Computed values

Q: What does optB88-vdW//r²SCAN+rVV10 give for the reaction Hf(NMe2)4 → C8H23HfN4* + H* (by C-H scission; Hf(NMe2)4 = tetrakis(dimethylamido)hafnium) at a full inhibitor layer of butyl(dimethylamino)dimethylsilane (bound by SiMe2(nBu)(NMe2) → SiC8H20N* + ½ H2; 1.9 per nm²), less one molecule per cell, on bare Ru(0001) surface (1.57 nm² cell) (remark: not checked against measurements; a higher saddle may lie on the way; an unconfirmed saddle; the inhibitors move aside, over an unknown barrier)?
A: The transition-state energy referenced to the reactants at infinite separation is -1.62 eV, the reaction barrier from the adsorbed state is 0.37 eV and the ΔETS = ETS(with inhibitor) − ETS(without inhibitor), best site on each surface is 1.11 eV.

Q: What does optB88-vdW//r²SCAN+rVV10 give for the reaction [C7H8N]* + MoO2Cl2 → Cl* + [C7H8N]MoO2Cl at a full inhibitor layer of p-toluidine (bound by toluidine → C7H8N* + ½ H2; 5.6 per nm²) on pristine (100) surface of TiN (1.78 nm² cell) (remark: not checked against measurements; other bonds change too; the top may be a constrained point on the way into the layer)?
A: The transition-state energy referenced to the reactants at infinite separation is 4.68 eV.

Task: estimate the HSE06-D3(BJ)//r²SCAN+rVV10 result for the reaction Ru(EtCp)2 → RuC14H17* + H* (Ru(EtCp)2 = bis(ethylcyclopentadienyl)ruthenium) at a full inhibitor layer of aniline (bound by aniline → C6H6N* + H*; 1.4 per nm²) on a-SiO₂ in the dried state (surface concentration of free OH: 1.4/nm²) with Si sites that are strained and exposed (1.45 nm² cell) (remark: not checked against measurements; one patch of a glass that a learned potential made; the slab has a lower form).
Answer: transition-state energy referenced to the reactants at infinite separation 1.46 eV, reaction barrier from the adsorbed state 2.51 eV and reaction energy before product desorption, relative to the separated reactants 0.30 eV

Task: estimate the HSE06-D3(BJ)//r²SCAN+rVV10 result for the reaction O-[C6H15Si]* + HfCl4 → O-HfCl3* + [C6H15Si]Cl at a full inhibitor layer of butyl(dimethylamino)dimethylsilane (bound by SiMe2(nBu)(NMe2) + H* → SiC6H15* + C2H7N; 2.5 per nm²) on amorphous HfO2 with 6.7 OH per nm² (1.19 nm² cell) (remark: not checked against measurements; one patch of a glass that a learned potential made).
Answer: transition-state energy referenced to the reactants at infinite separation 1.40 eV, reaction barrier from the adsorbed state 2.04 eV, reaction energy before product desorption, relative to the separated reactants -0.65 eV and reaction energy including product desorption, relative to the separated reactants -0.28 eV

Q: What does rev-vdW-DF2//r²SCAN+rVV10 give for the reaction N-H* + CCTBA → N-Co2(CO)6(C6H10·H)* (with further changes of bonds; CCTBA = dicobalt hexacarbonyl tert-butylacetylene) on amorphous Si₃N₄ with 4.3 NH₂ and 4.3 NH per 100 Å² of surface (1.16 nm² cell) (remark: r2SCAN+rVV10 missed its lab check on barriers; a higher saddle may lie on the way; a lower path may exist; its edge-sharing tetrahedra may be unusually reactive; one patch of a glass that a learned potential made; the slab has a lower form)?
A: The transition-state energy referenced to the reactants at infinite separation is 1.44 eV.

Q: What does r²SCAN+rVV10 give for the reaction [C4H9S]* + AlCl3 → Cl* + [C4H9S]AlCl2* at a full inhibitor layer of butanethiol (bound by BuSH → C4H9S* + ½ H2; 6.1 per nm²) on bare W(110) surface (1.48 nm² cell) (remark: not checked against measurements; from a constrained structure, not a true saddle; the top may be a constrained point on the way into the layer)?
A: The transition-state energy referenced to the reactants at infinite separation is 2.46 eV.

Task: estimate the rev-vdW-DF2//r²SCAN+rVV10 result for the reaction Ru(tmm)(CO)3 → C7H5O3Ru* + H* (by C-H scission; Ru(tmm)(CO)3 = tricarbonyl(trimethylenemethane)ruthenium) on bare Cu(100) surface (1.01 nm² cell) (remark: r2SCAN+rVV10 missed its lab check on barriers).
Answer: transition-state energy referenced to the reactants at infinite separation 0.33 eV

Q: What does rev-vdW-DF2//r²SCAN+rVV10 give for the reaction Hf(NMe2)4 → Hf(NMe2)3* + NMe2* (Hf(NMe2)4 = tetrakis(dimethylamido)hafnium) at a full inhibitor layer of butylphosphonic acid (bound by BuPO3H2 → PC4H10O3* + ½ H2; 5.4 per nm²), less one molecule per cell, on bare Co(0001) surface (1.47 nm² cell) (remark: not checked against measurements; a structure isn't fully relaxed; from a constrained structure, not a true saddle; the inhibitors move aside, over an unknown barrier)?
A: The transition-state energy referenced to the reactants at infinite separation is 5.04 eV and the reaction barrier from the adsorbed state is 5.65 eV.

Q: What does rev-vdW-DF2//r²SCAN+rVV10 give for the reaction Ru(chd)(CO)3 → Ru(chd)(CO)2* + CO* (Ru(chd)(CO)3 = tricarbonyl(1,3-cyclohexadiene)ruthenium) on disordered RuO₂ adlayer on Ru(0001) with surface OH coverage of 3.8 per nm² (model of native RuOx on Ru) (1.57 nm² cell) (remark: r2SCAN+rVV10 missed its lab check on barriers; its electronic state is in doubt; one patch of a glass that a learned potential made)?
A: The transition-state energy referenced to the reactants at infinite separation is 0.13 eV.

Task: estimate the rev-vdW-DF2//r²SCAN+rVV10 result for the reaction RuCp2 → C10H9Ru* + H* (by C-H scission; RuCp2 = bis(cyclopentadienyl)ruthenium) on bare Ir(111) (1.02 nm² cell) (remark: r2SCAN+rVV10 missed its lab check on barriers; a higher saddle may lie on the way).
Answer: transition-state energy referenced to the reactants at infinite separation -0.70 eV

Q: What does HSE06-D3(BJ)//r²SCAN+rVV10 give for the reaction O-H* + Ru(EtCp)2 → O-Ru(EtCp)* + EtCpH (Ru(EtCp)2 = bis(ethylcyclopentadienyl)ruthenium) at a full inhibitor layer of aniline (bound by aniline + OH* → C6H6N* + H2O; 3.3 per nm²) on hydroxylated (0001) surface of hexagonal La₂O₃ with 10.0 OH groups per nm² (1.20 nm² cell) (remark: not checked against measurements; from a constrained structure, not a true saddle; the slab has a lower form; the surface has many forms, and lower ones may exist)?
A: The transition-state energy referenced to the reactants at infinite separation is 5.10 eV, the reaction barrier from the adsorbed state is 5.96 eV and the ΔETS = ETS(with inhibitor) − ETS(without inhibitor), best site on each surface is 3.78 eV.

Q: What does optB88-vdW//r²SCAN+rVV10 give for the reaction AlCl3 → AlCl* + Cl* + Cl* at a full inhibitor layer of butanethiol (bound by BuSH → C4H9S* + ½ H2; 5.9 per nm²) on bare Mo(110) surface (1.54 nm² cell) (remark: not checked against measurements; from a constrained structure, not a true saddle; the inhibitors move aside, over an unknown barrier; the top may be a constrained point on the way into the layer)?
A: The transition-state energy referenced to the reactants at infinite separation is 1.86 eV.

Task: estimate the RPBE//r²SCAN+rVV10 result for the reaction RuO4 → RuO3* + O* on bare Rh(111) surface (0.99 nm² cell) (remark: r2SCAN+rVV10 missed its lab check on barriers; a higher saddle may lie on the way; a lower path may exist; its electronic state is in doubt; r2SCAN+rVV10's magnetism here may be an artefact).
Answer: transition-state energy referenced to the reactants at infinite separation -0.97 eV

Task: estimate the rev-vdW-DF2//r²SCAN+rVV10 result for the reaction Ru(tmm)(CO)3 → Ru(tmm)(CO)2* + CO (Ru(tmm)(CO)3 = tricarbonyl(trimethylenemethane)ruthenium) at a full inhibitor layer of (dimethylamino)trimethylsilane (bound by SiMe3(NMe2) → SiC4H12N* + CH3*; 0.9 per nm²) on bare amorphous Al2O3 (1.11 nm² cell) (remark: not checked against measurements; an unconfirmed saddle; one patch of a glass that a learned potential made).
Answer: transition-state energy referenced to the reactants at infinite separation 0.83 eV, reaction barrier from the adsorbed state 1.62 eV and ΔETS = ETS(with inhibitor) − ETS(without inhibitor), best site on each surface 0.63 eV

Q: What does HSE06-D3(BJ)//r²SCAN+rVV10 give for the reaction N-H* + MoCl5 → N-MoCl4* + HCl on Si(100)-(2×1) surface with one NH₂ and one H per dimer and all NH₂ groups aligned on one side of the row (1.18 nm² cell) (remark: r2SCAN+rVV10 missed its lab check on barriers; a higher saddle may lie on the way; the saddle covers only part of the step; the saddle may be that of another motion)?
A: The transition-state energy referenced to the reactants at infinite separation is -1.32 eV.

Q: What does HSE06-D3(BJ)//r²SCAN+rVV10 give for the reaction Ru(tmm)(CO)3 → Ru(tmm)(CO)2* + CO (Ru(tmm)(CO)3 = tricarbonyl(trimethylenemethane)ruthenium) at a full inhibitor layer of 3-hexyne (bound by hexyne + H* → C6H11*; 2.8 per nm²), less one molecule per cell, on native oxide of Co metal (wurtzite CoO(0001) model, 5.7 bridging OH groups per nm²) (1.40 nm² cell) (remark: not checked against measurements; an unconfirmed saddle)?
A: The transition-state energy referenced to the reactants at infinite separation is 1.61 eV, the reaction barrier from the adsorbed state is 2.28 eV and the ΔETS = ETS(with inhibitor) − ETS(without inhibitor), best site on each surface is 0.42 eV.